{"formula": "methyl-terminated amorphous SiO2 (model SiOCH, 2.8 Si-CH3 nm⁻² and 1.4 OH nm⁻²) with MoOCl4 chemisorbed via O-H* + MoOCl4 → O-MoOCl3* + HCl", "case": "reaction MoOCl3* + H2 → MoHOCl2* + HCl, A = 1.45 nm² per cell", "xc": "rev-vdW-DF2//r2SCAN+rVV10", "remark": "not checked against measurements; one patch of a glass that a learned potential made; the reference surface relaxed to a lower form; the slab may have a lower form", "activation barrier (from the adsorbed state) [eV]": 1.20, "transition-state energy (relative to the separated reactants) [eV]": 1.12, "reaction energy (from the separated reactants to the adsorbed products) [eV]": 0.65, "reaction energy (from the separated reactants to the separated products) [eV]": 0.83, "desorption energy of the gaseous product [eV]": 0.18}
{"formula": "Ge(100)-(2×1):H with one H per dimer atom", "case": "reaction Ge-H* + SiH3Cl → Ge-SiH2Cl* + H2, A = 1.28 nm² per cell", "xc": "rev-vdW-DF2//r2SCAN+rVV10", "remark": "r2SCAN+rVV10 missed its lab check on barriers", "activation barrier (from the adsorbed state) [eV]": 1.84, "transition-state energy (relative to the separated reactants) [eV]": 1.58}
{"formula": "amorphous Si3N4 terminated with 4.3 F atoms and 4.3 NH groups per nm²", "case": "etch step (*N)SiF3 + HF(g) + NH3(g) → *NH + NH3(g) + SiF4(g) (HF breaking the last Si-N back bond, with NH3 as the proton's relay; once the site has reacted with 2 HF), reacting Si initially has nearest neighbors F at 1.57, 1.58 and 1.58 Å and N at 1.67 Å and loses its bond to the one at 1.67 Å, 1.16 nm² cell", "xc": "rev-vdW-DF2//r2SCAN+rVV10", "remark": "r2SCAN+rVV10 missed its lab check on barriers; its edge-sharing tetrahedra may be unusually reactive; one patch of a glass that a learned potential made; one site of one small amorphous model; the surface is metastable, as it has a lower form", "activation barrier (from the adsorbed state) [eV]": 0.63, "transition-state energy (relative to the separated reactants) [eV]": -0.69, "reverse barrier (from the adsorbed products) [eV]": 0.35, "overall barrier (largest rise from any state to a later one, desorption included) [eV]": 0.87}
{"formula": "Si(111), with one H on each top Si atom", "case": "etch step (*Si)GeF3 + HF(g) → *SiH + GeF4(g) (HF breaking the last Ge-Si back bond), 1.15 nm² cell", "xc": "RPBE//r2SCAN+rVV10", "remark": "r2SCAN+rVV10 missed its lab check on barriers; a lower path may exist", "activation barrier (from the adsorbed state) [eV]": 2.20, "transition-state energy (relative to the separated reactants) [eV]": 2.08, "reverse barrier (from the adsorbed products) [eV]": 1.79}
{"formula": "clean Si(001)-2×1", "case": "reaction SnCl2(g) → SnCl2* (addition to dangling bonds; the Sn atom bridges the two sites) at neighbouring atoms of two dimers in one row (bare Ge and bare Ge), 2.36 nm² cell", "xc": "r2SCAN+rVV10", "remark": "this method missed its lab check on barriers; a lower path may exist; other bonds change too; the saddle covers only part of the step; the saddle may be that of another motion", "activation barrier (from the adsorbed state) [eV]": 0.09, "transition-state energy (relative to the separated reactants) [eV]": -2.32}
{"formula": "H-covered InN(0001)", "case": "reaction GaCH3(g) + H* → GaH(CH3)* (insertion in a surface bond) at a surface In atom, H on three top atoms in four, 1.30 nm² cell", "xc": "RPBE//r2SCAN+rVV10", "remark": "not checked against measurements", "activation barrier (from the adsorbed state) [eV]": 0.87, "transition-state energy (relative to the separated reactants) [eV]": -0.79, "reverse barrier [eV]": 0.19}